DFT results

1. rock salt barium selenide, -0.5% uniaxial strain along [110]: HSE06@PBE theoretical VBM–CBM gap 2.70 eV; vs observed: unstrained BaSe (Fm-3m): band gap 3.7 eV
2. Ga1 N3 Sc2 [P-3m1], on the lattice of Sc2InN3: revTPSS theoretical VBM–CBM gap 0.88 eV